Calculated properties

SnGeTe₄, 2D sheet by PBEsol -> average nearest-neighbor distance 2.823 Å, out-of-plane distance between the outermost atoms 3.557 Å, lattice parameter a 3.886 Å, length of lattice vector b 6.815 Å, average nearest-neighbor distance at the 3-coordinate Te site 2.857 Å
Li2TaVO6 [R-3], on the lattice of Li2TaAsO6 by PBE -> average nearest-neighbor distance 1.905 Å, average nearest-neighbor distance at the 6-coordinate V site 1.876 Å
CdZnSn2O6 [R3], -2.25% biaxial strain in the (10-10) plane, other dimensions held by PBEsol -> average nearest-neighbor distance 2.035 Å, shortest Cd–neighbor distance in the first coordination shell 2.161 Å, longest center-to-vertex distance in the Cd coordination polyhedron 2.452 Å
ZrTiSi₄ [Amm2, orthorhombic], +2.4% (001) biaxial strain, out-of-plane dimension fixed by PBEsol -> average nearest-neighbor distance 2.578 Å, shortest Si–neighbor distance in the first coordination shell 2.435 Å, longest center-to-vertex distance in the Si coordination polyhedron 3.111 Å